Computed values

According to DFT-HSE06, PtSnTe (space group Pca21, orthorhombic) has a volume of 23 Å^3/atom.
At the DFT-r2SCAN level, La3AlCO4 (space group P4/nmm, tetragonal) shows a magnetic moment of 0.0 Bohr magnetons per atom.
At the DFT-r2SCAN level, a (101)-oriented surface of CsTlP2S6 (space group Imm2, orthorhombic) shows a γ_surf of 0.1 J m-2.
At the G₀W₀@r2SCAN level, Ba3Ti3O6(BO3)2 (space group P-62m, hexagonal) (start: r²SCAN, carriers: holes) shows a mh* (G0W0, lightest direction) of 2.60 m₀, a hole mass mh at the G_0W_0 level (max. over directions) of 15.05 m₀, an assured G0W0 hole DOS effective mass of 5.46 m₀, a p-type Fermi surface complexity factor Nv*K* from G0W0 of 1.6 and an assured hole Fermi-surface complexity factor Nv*K* at the G₀W₀ level of 1.6.
At the DFT-r2SCAN level, ordered Hf0.5Ti0.5Nb2 (space group P4/mmm, tetragonal) shows a volumetric mass density of 8.92 g cm⁻³, a formation energy with respect to competing phases of 57 meV/atom, a cohesive energy (E_coh) of 6.08 eV/atom and a total DOS at the Fermi energy of 1.68 per eV per atom.
According to DFT-HSE06, CaTa2S4 (space group Pnnm, orthorhombic) has a theoretical VBM–CBM gap of 1.0 eV.
At the DFT-HSE06 level, Mg2SbN3 (space group P42/mnm, tetragonal) shows a volume of 14 Å^3/atom.
At the DFT-HSE06 level, RbErMgBr6 (space group P312, trigonal) (remark: 4f levels left out) shows a theoretical Eg^dir of 5.55 eV and a theoretical band gap in the presence of spin-orbit coupling of 5.30 eV.